Relaxed structures from a DFT study of the reaction Si-C + H2S → Si-SH + H-C of one molecule with one Si-C bond in amorphous silicon oxycarbide with 9% C and no H (modelled as Si42C10O64)

They can include metastable forms, forms that only their symmetry keeps from distorting, and reference structures, such as a clean host or a free molecule. Many lattices were held, and may come from another functional. Learned potentials proposed many of the starting structures, and made any amorphous part.

A cell of the film after the reaction (10 C, 2 H, 64 O, 1 S and 42 Si atoms), relaxed in r2SCAN+rVV10:
119
Lattice="12.1767 0.158 0.2167 0.1586 11.6059 -0.4266 0.2166 -0.4225 12.1184" pbc="T T T"
Si 0.805 10.496 -0.353
Si 2.274 4.007 0.021
Si 4.374 5.97 0.072
Si 3.005 8.505 0.347
C 3.637 2.784 0.508
Si 11.847 4.851 0.752
Si 5.37 3.317 0.886
C 1.598 7.422 0.94
O 6.78 9.021 0.851
O 3.191 0.111 1.05
O 6.365 2.008 1.015
O 10.687 5.933 0.983
C 11.305 3.081 1.075
Si 9.359 2.902 1.175
O 0.673 10.115 1.217
C 8.234 4.56 1.358
O 7.465 11.386 1.502
C 1.23 4.548 1.565
O 3.796 5.85 1.648
O 3.446 9.313 1.666
Si 3.038 1.555 1.759
Si 0.539 8.633 1.849
Si 9.468 5.707 1.972
O 11.215 8.252 2.024
Si 7.556 9.857 1.987
Si 2.21 6.065 2.107
O 9.17 9.747 2.103
Si 7.245 1.342 2.236
O 1.498 1.793 2.207
Si 0.445 3.024 2.338
O 8.718 2.017 2.404
O 5.625 3.994 2.376
O 8.899 7.15 2.36
Si 9.807 8.434 2.749
Si 6.935 4.859 2.759
O 5.262 10.836 2.799
O 6.429 6.412 2.914
Si 4.123 9.695 3.046
O 3.915 1.576 3.124
O 10.115 4.935 3.262
O 0.901 8.766 3.423
O 7.139 9.058 3.363
O 6.479 1.455 3.677
O 2.051 6.495 3.696
O 4.717 8.332 3.671
Si 6.241 7.765 3.814
Si 5.061 0.731 3.892
O 3.072 10.42 4.031
O 12.17 3.203 4.12
O 7.672 4.472 4.173
O 9.912 8.394 4.355
Si 1.135 7.601 4.521
Si 9.236 4.593 4.598
O 9.794 3.208 5.219
O 11.943 7.005 5.18
Si 3.406 11.374 5.307
O 4.673 0.5 5.458
Si 11.385 3.007 5.533
O 9.538 5.893 5.517
Si 10.364 7.3 5.454
O 2.119 0.91 5.832
S 6.605 7.241 5.82
O 1.707 8.371 5.838
O 11.736 1.591 6.249
H 6.278 8.471 6.257
O 11.72 4.158 6.634
O 3.316 10.376 6.596
Si 0.847 0.844 6.839
O 0.784 10.855 6.756
O 10.069 7.995 6.867
Si 1.875 9.625 6.869
O 1.277 1.748 8.117
Si 11.065 4.516 8.086
O 9.508 4.014 8.207
O 11.209 6.113 8.291
Si 10.3 7.447 8.357
O 1.81 9.038 8.366
O 2.266 4.267 8.655
O 6.969 3.335 9.049
Si 1.256 3.04 9.13
O 4.867 4.899 9.076
O 3.216 6.905 9.052
O 8.936 7.027 9.137
O 10.959 8.715 9.107
O 11.91 3.755 9.227
Si 8.577 3.255 9.301
O 9.049 1.699 9.406
Si 3.315 5.28 9.408
Si 2.229 8.123 9.613
O 4.573 2.449 9.888
Si 5.625 3.705 9.896
O 9.793 10.941 10.106
O 1.063 7.181 10.276
O 7.004 8.287 10.358
Si 10.512 9.519 10.438
O 3.636 0.127 10.583
Si 9.797 0.942 10.627
O 11.38 1.3 10.618
Si 8.4 7.508 10.584
O 8.77 3.975 10.742
H 4.584 7.241 10.666
C 1.738 2.416 10.828
Si 3.504 1.711 10.877
C 2.605 9.251 11.107
O 0.371 4.933 11.239
C 3.05 5.115 11.228
O 9.482 8.54 11.227
O 11.842 9.743 11.281
Si 3.868 10.589 11.302
O 5.373 10.013 11.361
Si 1.47 6.125 11.452
Si 0.279 1.486 11.576
O 8.096 6.29 11.597
C 5.977 4.244 11.702
Si 6.072 8.582 11.653
Si 7.808 4.707 11.848
C 4.767 7.316 11.751
O 9.19 1.541 12.007
O 0.881 0.071 12.083

A cell of the film with the gas or its products, at a minimum along the reaction's path (10 C, 2 H, 64 O, 1 S and 42 Si atoms), relaxed in r2SCAN+rVV10:
119
Lattice="12.1767 0.158 0.2167 0.1586 11.6059 -0.4266 0.2166 -0.4225 12.1184" pbc="T T T"
Si 0.688 10.5 -0.27
Si 2.268 4.099 0.145
O 7.047 9.599 0.175
Si 4.363 6.068 0.292
C 4.783 7.893 0.541
C 3.609 2.842 0.572
Si 2.992 8.645 0.666
Si 5.342 3.338 0.942
Si 11.825 4.88 0.856
O 3.37 0.187 1.03
O 10.642 5.948 1.035
O 6.336 2.025 1.069
C 11.282 3.099 1.148
C 1.577 7.495 1.13
Si 9.335 2.924 1.242
O 0.416 10.143 1.287
C 8.226 4.552 1.403
Si 7.603 9.942 1.628
C 1.181 4.579 1.702
O 7.477 11.506 1.716
Si 3.044 1.582 1.799
O 3.694 5.797 1.841
O 3.043 9.685 1.912
Si 9.438 5.71 2.037
Si 0.459 8.694 2.006
O 9.154 9.707 2.003
O 1.476 1.784 2.198
Si 2.115 6.101 2.297
Si 5.634 7.799 2.311
O 11.183 8.179 2.254
Si 7.182 1.451 2.368
Si 0.414 3.009 2.404
O 8.827 7.129 2.439
O 8.669 2.105 2.507
O 5.597 3.93 2.464
O 6.286 6.356 2.589
O 6.798 8.904 2.56
Si 6.895 4.852 2.735
Si 9.705 8.435 2.798
O 5.14 10.9 3.003
O 3.829 1.613 3.218
Si 3.965 9.797 3.218
O 10.094 4.962 3.336
O 4.539 8.285 3.432
O 0.844 8.908 3.568
O 6.383 1.56 3.79
O 1.913 6.58 3.873
Si 4.977 0.811 4.037
O 12.109 3.14 4.179
O 7.605 4.61 4.186
O 9.677 8.513 4.407
O 3.067 10.366 4.404
Si 9.166 4.676 4.652
Si 1.028 7.741 4.678
O 9.721 3.295 5.298
O 11.787 7.202 5.276
O 9.413 6 5.547
Si 10.194 7.433 5.502
O 4.6 0.636 5.618
Si 11.314 3.039 5.598
Si 3.223 -0.148 5.989
O 2.052 0.961 5.978
O 1.601 8.49 6.015
O 11.657 1.645 6.37
O 11.69 4.207 6.666
O 9.844 8.094 6.914
O 3.243 10.519 6.892
Si 0.776 0.936 6.981
O 0.705 10.96 6.96
Si 1.801 9.731 7.074
H 7.952 11.118 7.403
S 7.278 10.027 7.8
Si 11.037 4.604 8.11
O 1.225 1.894 8.217
O 11.172 6.21 8.209
O 9.488 4.075 8.255
Si 10.209 7.496 8.359
O 1.746 9.111 8.558
H 6.505 10.741 8.635
O 2.256 4.409 8.818
O 6.941 3.405 9.137
O 10.916 8.758 9.073
Si 1.222 3.183 9.238
O 4.855 4.983 9.183
O 8.909 6.947 9.163
O 3.258 7.032 9.237
O 11.887 3.924 9.299
Si 8.556 3.329 9.358
O 9.024 1.771 9.465
Si 3.33 5.408 9.559
Si 2.207 8.185 9.784
O 4.554 2.519 9.976
Si 5.601 3.784 9.994
O 9.792 11.014 10.108
O 6.747 7.88 10.247
O 1.041 7.222 10.41
Si 10.45 9.558 10.395
O 3.505 0.205 10.594
Si 8.298 7.466 10.563
Si 9.786 1.007 10.676
O 11.365 1.393 10.668
O 8.757 4.041 10.799
Si 3.451 1.79 10.939
C 1.707 2.525 10.928
O 5.181 9.865 10.985
O 9.365 8.58 11.094
C 2.55 9.266 11.296
O 11.769 9.749 11.279
Si 3.785 10.626 11.269
O 0.411 4.995 11.382
C 3.077 5.262 11.386
Si 5.995 8.572 11.51
Si 0.262 1.531 11.645
Si 1.472 6.219 11.618
O 8.138 6.342 11.727
C 5.956 4.323 11.807
Si 7.806 4.755 11.923
O 0.842 0.076 12.106
O 9.177 1.554 12.078

A cell of the film with the gas or its products, at a minimum along the reaction's path (10 C, 2 H, 64 O, 1 S and 42 Si atoms), relaxed in r2SCAN+rVV10:
119
Lattice="12.1767 0.158 0.2167 0.1586 11.6059 -0.4266 0.2166 -0.4225 12.1184" pbc="T T T"
Si 0.803 10.455 -0.349
Si 2.366 3.907 0.013
C 3.785 2.725 0.324
Si 4.44 5.986 0.309
O 7.233 9.254 0.251
C 4.836 7.788 0.577
Si 3.052 8.536 0.634
Si 5.477 3.318 0.885
Si 11.912 4.768 0.852
O 3.455 0.064 1.002
O 6.435 1.995 1.035
O 10.789 5.874 1.134
C 1.631 7.383 1.087
C 11.299 3.004 1.178
O 0.516 10.055 1.195
Si 9.373 2.833 1.262
C 8.34 4.493 1.469
O 7.389 11.398 1.529
Si 3.161 1.516 1.636
C 1.301 4.427 1.631
Si 7.625 9.844 1.68
O 3.767 5.689 1.842
Si 0.52 8.613 1.935
O 3.056 9.588 1.866
O 1.602 1.707 2.091
Si 9.55 5.662 2.099
O 9.158 9.728 2.147
Si 2.173 5.968 2.246
O 11.205 8.195 2.171
Si 7.228 1.335 2.314
Si 0.511 2.893 2.369
O 5.677 3.875 2.434
O 8.899 7.092 2.413
Si 5.651 7.731 2.38
O 8.723 1.953 2.493
O 6.343 6.309 2.685
O 6.786 8.868 2.653
Si 6.962 4.799 2.764
Si 9.761 8.403 2.807
O 5.115 10.84 2.962
O 3.954 1.629 3.052
Si 3.936 9.747 3.191
O 10.176 4.964 3.429
O 4.513 8.238 3.455
O 0.894 8.788 3.506
O 6.449 1.425 3.748
O 1.932 6.442 3.819
Si 4.992 0.764 3.952
O 12.186 3 4.135
O 7.662 4.535 4.218
O 3.005 10.39 4.315
O 9.748 8.429 4.411
Si 1.068 7.619 4.616
Si 9.216 4.626 4.706
O 11.827 7.102 5.248
O 9.787 3.235 5.302
O 4.552 0.639 5.52
Si 10.243 7.36 5.515
Si 3.356 11.44 5.509
Si 11.376 2.931 5.554
O 9.437 5.94 5.624
O 1.668 8.369 5.94
O 2.018 0.928 6.016
O 11.62 1.498 6.287
O 11.836 4.096 6.605
O 3.282 10.422 6.788
O 9.896 8.07 6.905
O 0.732 10.809 6.918
Si 0.702 0.806 6.965
Si 1.865 9.604 7.001
Si 11.201 4.615 8.018
H 4.506 2.795 8.138
O 11.344 6.225 8.066
O 0.938 1.779 8.23
O 9.663 4.112 8.196
Si 10.347 7.47 8.325
S 3.796 1.735 8.538
O 1.895 8.95 8.477
O 2.255 4.333 8.805
O 11.031 8.76 9.01
O 7.242 3.841 9.051
Si 1.206 3.09 9.197
O 3.407 6.86 9.227
O 9.106 6.886 9.193
O 11.944 3.985 9.288
O 4.858 4.596 9.252
O 9.053 1.818 9.443
Si 8.777 3.425 9.352
Si 3.389 5.23 9.572
Si 2.346 8.044 9.725
O 9.772 10.975 10.02
Si 6.005 3.806 10.094
O 6.893 7.705 10.275
Si 10.543 9.569 10.32
O 5.865 2.179 10.398
O 1.16 7.11 10.362
O 3.911 0.014 10.596
Si 9.745 0.972 10.645
Si 4.373 1.561 10.614
Si 8.48 7.406 10.593
O 11.329 1.29 10.677
H 2.144 1.55 10.69
C 1.555 2.45 10.913
O 8.966 3.991 10.87
O 9.502 8.582 11.058
O 5.387 9.707 11.114
C 2.672 9.167 11.226
O 11.876 9.776 11.172
Si 3.977 10.459 11.285
O 0.455 4.897 11.368
C 3.15 5.132 11.381
Si 1.542 6.098 11.585
Si 6.14 8.364 11.563
O 8.415 6.295 11.771
Si 12.361 1.612 11.884
C 6.135 4.404 11.872
Si 8.007 4.739 11.985
O 0.929 0.038 12.054
O 9.181 1.497 12.075

A cell of the film after the reaction (10 C, 2 H, 64 O, 1 S and 42 Si atoms), relaxed in r2SCAN+rVV10:
119
Lattice="12.1767 0.158 0.2167 0.1586 11.6059 -0.4266 0.2166 -0.4225 12.1184" pbc="T T T"
Si 0.814 10.457 -0.353
Si 2.363 3.911 0.019
C 3.78 2.728 0.334
Si 4.442 5.981 0.311
O 7.25 9.23 0.267
C 4.84 7.782 0.585
Si 3.057 8.532 0.632
Si 5.478 3.317 0.883
Si 11.91 4.77 0.851
O 3.451 0.068 1.006
O 6.432 1.99 1.037
O 10.785 5.874 1.133
C 1.633 7.384 1.085
C 11.296 3.005 1.181
O 0.521 10.055 1.19
Si 9.371 2.832 1.261
C 8.337 4.49 1.468
O 7.384 11.389 1.526
Si 3.158 1.519 1.643
C 1.296 4.43 1.633
Si 7.627 9.838 1.693
O 3.767 5.686 1.845
Si 0.521 8.613 1.931
O 3.058 9.588 1.86
O 1.599 1.71 2.097
Si 9.547 5.661 2.098
Si 2.174 5.969 2.246
O 11.205 8.197 2.163
O 9.157 9.731 2.168
Si 7.228 1.328 2.312
Si 0.508 2.897 2.372
O 5.676 3.873 2.433
O 8.899 7.092 2.415
Si 5.65 7.727 2.388
O 8.723 1.946 2.49
O 6.343 6.306 2.695
O 6.782 8.867 2.667
Si 6.961 4.795 2.766
Si 9.765 8.4 2.811
O 5.112 10.839 2.963
O 3.95 1.628 3.059
Si 3.935 9.745 3.185
O 10.175 4.962 3.427
O 4.508 8.237 3.459
O 0.889 8.788 3.503
O 6.452 1.42 3.747
O 1.937 6.446 3.818
Si 4.995 0.764 3.952
O 12.188 3.002 4.14
O 7.663 4.53 4.219
O 2.99 10.387 4.302
O 9.76 8.421 4.415
Si 1.071 7.621 4.615
Si 9.217 4.622 4.705
O 9.789 3.23 5.301
O 11.837 7.099 5.257
O 4.554 0.628 5.519
Si 10.251 7.353 5.52
Si 3.351 11.438 5.484
Si 11.377 2.932 5.557
O 9.444 5.934 5.624
O 1.676 8.379 5.935
O 2.03 0.937 6.032
O 11.624 1.497 6.289
O 11.834 4.092 6.613
O 3.288 10.438 6.782
O 9.9 8.063 6.909
O 0.743 10.816 6.928
Si 0.704 0.815 6.971
Si 1.872 9.606 7.001
Si 11.191 4.607 8.024
O 11.346 6.216 8.075
O 0.955 1.788 8.232
O 9.65 4.112 8.189
Si 10.352 7.465 8.329
H 3.258 0.716 8.538
O 1.924 8.951 8.475
S 3.817 1.932 8.585
O 2.197 4.39 8.822
O 7.234 3.827 9.049
O 11.038 8.757 9.01
Si 1.2 3.105 9.207
O 3.433 6.858 9.237
O 9.11 6.886 9.198
Si 8.771 3.419 9.348
O 11.915 3.958 9.296
O 4.819 4.523 9.25
O 9.059 1.813 9.439
Si 3.384 5.225 9.575
Si 2.367 8.043 9.726
O 9.775 10.97 10.02
Si 5.998 3.781 10.088
O 6.9 7.701 10.284
Si 10.551 9.567 10.319
O 5.882 2.161 10.442
O 1.175 7.114 10.358
O 3.963 0.004 10.601
Si 9.747 0.969 10.644
Si 4.379 1.563 10.645
Si 8.488 7.403 10.6
O 11.332 1.282 10.681
H 2.143 1.565 10.691
C 1.547 2.458 10.922
O 8.961 3.986 10.866
O 9.514 8.578 11.062
O 5.406 9.703 11.143
C 2.687 9.17 11.225
O 11.888 9.779 11.165
Si 3.997 10.457 11.296
O 0.453 4.903 11.367
C 3.151 5.133 11.386
Si 1.545 6.099 11.583
Si 6.152 8.353 11.579
O 8.424 6.288 11.773
Si 12.36 1.612 11.889
C 6.132 4.403 11.867
Si 8.003 4.734 11.981
O 0.938 0.041 12.054
O 9.18 1.496 12.072

A cell of the film with the gas or its products, at a minimum along the reaction's path (10 C, 2 H, 64 O, 1 S and 42 Si atoms), relaxed in r2SCAN+rVV10:
119
Lattice="11.5211 0.0333 0.2848 0.0338 11.5168 0.5109 0.2905 0.5199 11.7174" pbc="T T T"
Si 11.048 0.696 0.485
Si 7.898 7.386 0.522
O 4.864 2.615 0.736
C 4.276 5.483 0.743
H 5.841 11.446 1.099
O 9.705 1.302 1.199
O 1.602 4.427 1.286
O 11.335 6.401 1.315
Si 0.395 3.301 1.38
O 6.945 4.478 1.389
O 6.598 7.066 1.447
O 2.717 1.217 1.488
Si 9.953 5.563 1.5
O 8.792 8.377 1.464
S 6.03 10.215 1.599
Si 5.862 5.679 1.748
O 10.449 4.062 1.838
H 4.717 10.025 1.811
Si 0.511 9.263 1.879
Si 3.974 2.13 1.999
Si 2.926 5.095 2.013
C 0.25 11.094 2.061
O 7.405 1.425 2.249
Si 1.476 0.627 2.41
O 1.973 8.82 2.404
Si 8.909 1.016 2.557
O 9.252 6.217 2.804
O 4.862 1.145 2.927
O 2.559 6.411 2.935
C 0.746 2.289 2.963
C 3.558 3.648 3.038
Si 9.193 7.851 2.974
O 5.516 5.595 3.327
Si 6.323 1.608 3.423
C 10.744 8.657 3.501
O 9.053 10.954 3.469
Si 2.443 7.886 3.65
Si 10.563 10.462 3.726
O 6.304 3.167 3.762
O 9.549 1.711 3.875
Si 2.08 3.17 3.982
Si 5.082 4.173 3.999
O 8.084 8.036 4.126
O 3.875 8.513 4.132
O 2.168 11.169 4.067
Si 10.889 2.336 4.511
O 1.389 4.528 4.572
O 6.805 0.818 4.709
O 10.424 3.824 4.988
O 2.548 2.165 5.184
Si 11.171 7.973 5.229
C 1.403 8.397 5.217
Si 1.337 10.312 5.198
O 11.285 10.8 5.155
O 10.996 6.357 5.296
O 5.879 7.702 5.51
Si 7.362 8.275 5.531
O 5.027 4.277 5.606
Si 11.489 4.863 5.6
O 3.587 6.439 5.563
Si 4.312 7.921 5.582
O 7.333 9.859 5.789
O 11.555 1.682 5.879
Si 1.544 1.327 6.146
O 4.957 10.878 6.302
Si 6.556 11.176 6.267
Si 4.155 5.247 6.521
O 10.319 8.556 6.519
O 8.041 7.542 6.801
C 1.914 11.032 6.766
O 0.251 4.526 6.887
O 2.944 4.383 7.104
Si 1.852 8.026 7.077
C 3.661 8.591 7.245
Si 3.696 10.524 7.266
O 1.824 1.736 7.697
O 5.002 6.03 7.652
O 1.625 6.535 7.694
Si 9.203 8.246 7.682
O 7.203 11.674 7.653
Si 1.56 4.904 7.765
O 0.855 8.921 8.064
Si 0.895 10.525 8.271
Si 4.624 7.427 8.407
O 8.682 9.606 8.407
O 3.952 11.533 8.57
Si 2.635 0.76 8.758
O 9.657 7.197 8.828
O 11.031 11.39 8.764
O 5.971 8.162 8.918
Si 7.816 10.893 8.924
O 1.55 4.167 9.19
Si 10.271 0.75 9.44
O 10.425 2.38 9.406
O 1.742 10.968 9.606
O 3.836 6.896 9.725
O 6.5 10.523 9.819
O 8.749 11.868 9.808
O 10.689 5.009 9.907
O 2.822 1.749 10.002
Si 10.236 6.549 10.191
Si 6.201 9.016 10.295
Si 2.179 3.229 10.361
O 11.578 7.431 10.534
Si 10.502 3.533 10.576
O 3.563 4.063 10.707
O 6.45 4.688 10.758
O 7.627 8.569 10.9
O 8.962 3.659 11.235
O 4.912 8.678 11.244
Si 3.95 7.337 11.29
C 0.564 2.917 11.423
O 10.918 11.871 11.406
Si 4.952 4.439 11.48
Si 7.909 4.855 11.607
Si 0.808 7.792 11.615
C 9.108 6.375 11.694
O 2.405 7.625 11.668
O 0.529 9.323 12.072

A cell of the film with the gas or its products, at a minimum along the reaction's path (10 C, 2 H, 64 O, 1 S and 42 Si atoms), relaxed in r2SCAN+rVV10:
119
Lattice="11.5211 0.0333 0.2848 0.0338 11.5168 0.5109 0.2905 0.5199 11.7174" pbc="T T T"
O 0.417 8.838 0.469
Si 11.103 0.776 0.59
Si 7.949 7.439 0.724
O 4.892 2.65 0.836
C 4.353 5.518 0.977
O 9.749 1.334 1.312
O 1.63 4.469 1.442
O 2.663 1.335 1.531
Si 0.375 3.389 1.537
O 11.409 6.469 1.457
O 7.022 4.488 1.567
O 8.844 8.481 1.621
Si 10.005 5.668 1.677
O 6.691 7.071 1.702
Si 5.943 5.673 1.98
Si 0.671 9.333 1.989
Si 3.976 2.134 2.066
O 10.458 4.172 2.066
C 0.337 11.158 2.15
O 7.383 1.241 2.225
Si 2.967 5.113 2.184
Si 1.498 0.721 2.518
O 2.148 8.927 2.535
Si 8.91 1.041 2.635
O 4.826 1.023 2.893
O 9.326 6.356 2.98
C 0.696 2.348 3.082
O 2.545 6.448 3.052
Si 9.307 7.991 3.124
C 3.565 3.605 3.18
Si 6.302 1.411 3.401
O 5.612 5.424 3.546
C 10.903 8.742 3.618
Si 2.593 7.938 3.747
O 9.188 11.029 3.661
O 6.3 2.952 3.817
Si 10.707 10.541 3.835
O 9.41 1.915 3.908
Si 2.034 3.224 4.089
Si 5.119 3.988 4.158
O 4.128 8.222 4.208
O 2.281 11.322 4.175
O 8.232 8.312 4.285
O 6.821 0.504 4.605
Si 10.768 2.477 4.563
O 1.386 4.616 4.633
O 10.406 3.987 5.063
C 1.614 8.533 5.332
Si 1.502 10.458 5.333
O 11.435 10.875 5.261
O 2.359 2.29 5.375
O 11.116 6.494 5.405
Si 11.364 8.096 5.355
O 6.157 7.189 5.494
O 3.798 5.996 5.563
Si 4.575 7.43 5.557
Si 11.514 4.974 5.692
Si 7.417 8.16 5.654
O 5.064 3.851 5.783
O 11.303 1.746 5.941
O 6.853 9.601 6.1
Si 1.264 1.523 6.287
Si 6.494 11.132 6.379
O 4.877 11.218 6.553
Si 4.254 4.897 6.69
O 10.57 8.65 6.698
O 8.288 7.542 6.854
C 1.91 11.279 6.923
O 0.263 4.613 6.979
Si 2.115 8.068 7.144
C 3.995 8.095 7.181
O 2.922 4.282 7.323
H 4.407 9.095 7.264
Si 3.687 11.358 7.613
O 1.685 6.598 7.674
O 7.314 11.675 7.655
O 1.275 2.083 7.822
O 5.157 5.627 7.825
Si 9.389 8.286 7.771
O 3.715 1.272 7.88
Si 1.567 4.993 7.871
O 1.283 9.049 8.246
O 8.829 9.657 8.41
Si 1.002 10.655 8.404
Si 4.873 7.087 8.513
Si 2.371 1.361 8.803
Si 7.945 10.903 8.938
O 11.038 11.324 8.92
O 9.761 7.288 8.978
O 6.229 7.835 9.041
O 1.53 4.524 9.407
H 3.039 9.379 9.435
S 4.112 10.173 9.399
Si 10.307 0.776 9.563
O 10.41 2.413 9.567
O 1.754 11.417 9.658
O 6.685 10.397 9.81
O 4.028 6.771 9.87
O 8.789 11.914 9.865
O 10.608 5.048 10.005
O 2.664 2.118 10.143
Si 10.281 6.603 10.346
Si 6.329 8.89 10.297
Si 2.107 3.572 10.588
Si 10.465 3.589 10.714
O 11.664 7.437 10.672
O 3.548 4.278 10.94
O 6.48 4.804 10.928
O 7.715 8.613 11.089
O 8.948 3.7 11.395
Si 4.085 7.293 11.424
O 5.131 8.557 11.381
O 10.967 11.919 11.531
C 0.51 3.078 11.569
Si 4.995 4.523 11.661
O 2.52 7.619 11.716
Si 0.921 7.809 11.739
Si 7.947 4.925 11.774
C 9.168 6.439 11.872

A cell of the film after the reaction (10 C, 2 H, 64 O, 1 S and 42 Si atoms), relaxed in r2SCAN+rVV10:
119
Lattice="11.5211 0.0333 0.2848 0.0338 11.5168 0.5109 0.2905 0.5199 11.7174" pbc="T T T"
O 0.42 8.835 0.469
Si 11.102 0.771 0.592
Si 7.96 7.427 0.73
O 4.894 2.653 0.839
C 4.356 5.527 0.976
O 9.752 1.337 1.313
O 1.633 4.467 1.442
O 2.672 1.326 1.536
Si 0.38 3.385 1.537
O 11.413 6.468 1.455
O 7.022 4.487 1.569
O 8.851 8.475 1.622
Si 10.013 5.664 1.678
O 6.695 7.071 1.702
Si 5.944 5.674 1.98
Si 0.669 9.329 1.99
Si 3.98 2.134 2.07
O 10.464 4.167 2.069
O 7.386 1.244 2.225
Si 2.968 5.117 2.183
C 0.339 11.155 2.151
Si 1.502 0.717 2.521
O 2.148 8.926 2.536
Si 8.912 1.04 2.635
O 4.834 1.027 2.901
O 9.331 6.351 2.981
C 0.7 2.345 3.082
O 2.543 6.448 3.054
Si 9.31 7.987 3.127
C 3.567 3.607 3.18
Si 6.31 1.418 3.407
O 5.612 5.428 3.546
C 10.904 8.74 3.62
O 9.188 11.026 3.655
O 6.307 2.96 3.816
Si 2.586 7.938 3.751
Si 10.707 10.539 3.836
O 9.413 1.913 3.907
Si 2.037 3.223 4.09
Si 5.121 3.99 4.157
O 4.123 8.22 4.211
O 2.278 11.318 4.181
O 8.231 8.305 4.284
O 6.841 0.519 4.614
Si 10.771 2.477 4.561
O 1.388 4.614 4.633
O 10.409 3.988 5.06
C 1.611 8.532 5.338
Si 1.496 10.457 5.341
O 11.431 10.875 5.262
O 2.359 2.286 5.375
O 11.117 6.494 5.411
Si 11.36 8.096 5.362
O 6.153 7.187 5.493
O 3.795 5.986 5.562
Si 4.571 7.418 5.552
Si 11.517 4.973 5.693
Si 7.411 8.161 5.652
O 5.065 3.845 5.781
O 11.301 1.748 5.941
O 6.842 9.604 6.087
Si 1.261 1.516 6.284
Si 6.479 11.135 6.371
O 4.854 11.232 6.489
Si 4.256 4.889 6.69
O 10.549 8.653 6.691
O 8.274 7.543 6.859
C 1.908 11.281 6.928
O 0.269 4.613 6.979
Si 2.11 8.074 7.158
C 4.001 8.094 7.18
H 4.452 9.086 7.18
O 2.928 4.272 7.328
Si 3.692 11.349 7.583
O 1.706 6.592 7.678
O 7.264 11.663 7.675
O 1.286 2.086 7.816
O 5.164 5.623 7.818
Si 9.377 8.289 7.774
O 3.735 1.218 7.924
Si 1.574 4.99 7.872
O 1.24 9.034 8.227
O 8.802 9.654 8.413
Si 1.03 10.638 8.43
Si 4.882 7.078 8.513
Si 2.366 1.363 8.803
O 11.06 11.311 8.94
O 9.756 7.289 8.979
O 6.24 7.827 9.041
Si 7.916 10.898 8.951
S 3.997 9.957 9.209
O 1.531 4.522 9.408
Si 10.307 0.762 9.565
O 10.412 2.401 9.568
O 1.772 11.42 9.686
O 6.668 10.394 9.848
O 4.05 6.745 9.873
O 8.787 11.907 9.857
O 10.604 5.041 9.998
O 2.676 2.125 10.137
H 4.125 10.901 10.154
Si 10.281 6.597 10.343
Si 6.347 8.874 10.302
Si 2.11 3.573 10.591
Si 10.465 3.582 10.711
O 11.664 7.428 10.669
O 3.547 4.279 10.949
O 6.483 4.802 10.93
O 7.728 8.589 11.089
O 8.949 3.693 11.394
Si 4.084 7.3 11.414
O 5.118 8.581 11.36
O 10.957 11.912 11.54
C 0.513 3.074 11.568
Si 4.996 4.528 11.664
O 2.521 7.609 11.715
Si 0.924 7.807 11.732
Si 7.95 4.919 11.777
C 9.175 6.429 11.875

A cell of the film after the reaction (10 C, 2 H, 64 O, 1 S and 42 Si atoms), relaxed in r2SCAN+rVV10:
119
Lattice="11.5211 0.0333 0.2848 0.0338 11.5168 0.5109 0.2905 0.5199 11.7174" pbc="T T T"
Si 11.014 0.731 0.483
O 4.826 2.555 0.698
C 4.274 5.5 0.789
Si 4.314 1.1 1.229
O 9.653 1.328 1.167
O 2.694 0.994 1.325
O 1.606 4.485 1.302
O 11.325 6.44 1.328
Si 0.412 3.348 1.372
O 6.95 4.499 1.4
O 6.585 7.097 1.412
Si 9.947 5.593 1.503
O 8.767 8.421 1.474
O 10.456 4.095 1.842
Si 5.878 5.708 1.772
Si 0.478 9.311 1.881
Si 2.895 5.201 2.055
C 0.189 11.131 2.071
O 7.363 1.437 2.225
Si 1.482 0.623 2.374
O 1.953 8.935 2.424
Si 8.873 1.041 2.536
H 3.87 3.125 2.477
O 4.839 1.012 2.772
O 9.232 6.247 2.798
C 0.8 2.311 2.924
O 2.499 6.529 2.932
Si 9.169 7.88 2.979
C 3.536 3.891 3.177
Si 6.223 1.596 3.356
O 5.633 5.656 3.371
C 10.718 8.689 3.505
O 9.004 10.98 3.466
O 6.167 3.138 3.717
Si 2.423 7.988 3.66
Si 10.521 10.497 3.731
O 9.567 1.731 3.829
Si 2.092 3.21 3.992
Si 5.099 4.273 4.056
O 8.052 8.058 4.124
O 2.139 11.203 4.077
O 3.865 8.57 4.163
Si 10.908 2.356 4.467
O 1.348 4.544 4.582
O 6.711 0.826 4.657
O 10.408 3.834 4.95
O 2.558 2.182 5.175
Si 11.159 7.996 5.221
C 1.381 8.44 5.223
Si 1.3 10.351 5.205
O 11.249 10.835 5.159
O 10.966 6.38 5.288
Si 7.347 8.298 5.538
Si 11.449 4.882 5.592
O 3.592 6.454 5.561
O 5.863 7.729 5.55
Si 4.295 7.945 5.599
O 5.115 4.343 5.668
O 11.563 1.713 5.845
O 7.321 9.885 5.784
Si 1.545 1.355 6.133
Si 6.531 11.202 6.247
O 4.939 10.88 6.319
Si 4.146 5.266 6.535
O 10.319 8.582 6.516
O 8.045 7.565 6.798
C 1.894 11.059 6.771
O 0.205 4.551 6.883
O 2.909 4.398 7.058
Si 1.827 8.059 7.082
C 3.637 8.608 7.266
Si 3.673 10.542 7.278
O 7.212 11.723 7.612
O 1.809 1.77 7.687
Si 1.532 4.927 7.737
O 4.949 6.033 7.699
O 1.597 6.558 7.674
Si 9.207 8.271 7.675
O 0.835 8.954 8.076
Si 0.873 10.56 8.275
Si 4.588 7.438 8.429
O 8.688 9.641 8.38
O 3.931 11.562 8.572
Si 2.617 0.8 8.755
O 9.663 7.242 8.836
O 11.005 11.423 8.76
O 5.978 8.118 8.912
Si 7.813 10.922 8.879
O 1.541 4.206 9.171
Si 10.244 0.781 9.436
O 10.396 2.41 9.403
O 1.715 11.015 9.61
O 6.482 10.507 9.732
O 3.802 6.933 9.756
O 8.718 11.893 9.801
O 10.675 5.039 9.9
O 2.805 1.804 9.986
Si 10.243 6.582 10.194
Si 6.214 9.006 10.254
Si 2.15 3.274 10.352
O 11.598 7.444 10.546
Si 10.481 3.566 10.571
O 3.52 4.109 10.738
O 6.412 4.711 10.791
O 7.644 8.655 10.909
O 8.938 3.696 11.222
O 4.951 8.68 11.241
Si 3.959 7.358 11.319
C 0.543 2.956 11.417
O 10.894 11.903 11.4
H 6.478 0.79 11.475
Si 4.915 4.435 11.526
Si 7.888 4.889 11.608
Si 0.817 7.821 11.632
C 9.103 6.41 11.69
O 2.418 7.669 11.715
O 0.523 9.354 12.075
Si 8.189 7.942 12.235
S 5.379 11.623 12.231
